DFT results

Q: What does optB86b-vdW give for rocksalt EuTe (remark: the same as without the splitting, since it is a metal in optB86b-vdW)?
A: The frequency of the highest optical mode at Γ with LO–TO splitting is 120 cm^-1.
As measured, EuTe (phase not stated) has a zone-centre LO phonon of 145 cm⁻¹ (1.8 K, resonant Raman scattering).

Q: What does r2SCAN+U give for brownmillerite-type Ca2Fe2O5?
A: The formation energy per atom is -2.45 eV per atom.
Experiment gives it a formation enthalpy of -2130.1 kJ/mol, or -2.453 eV/atom (298 K).